Within DFT (r2SCAN), interstitial O near the a-ZrO2/a-SiO2 interface (depth of 0.6 Å in amorphous ZrO2 from interface 1, 2 O neighbor(s) in charge state +2, 2 Si and 1 Zr neighbor(s) in charge state -2) (remark: one site in one model; a metastable level in HSE06; the defect moves or rebonds away from this site; the same calculation in HSE06 missed its lab check) is found to have an E(+1/0) − EV, with EV of amorphous ZrO2 of 0.73 eV.
Within TASK, an O vacancy near the interface of amorphous ZrO2 on amorphous Al2O3 (0.1 Å into the amorphous Al2O3 from interface 1, at a site bonded to 2 Al + 1 Zr) (remark: one site in one model; the same calculation in HSE06 missed its lab check) is found to have an E(0/-1) − EV, with EV of amorphous ZrO2 of 4.33 eV.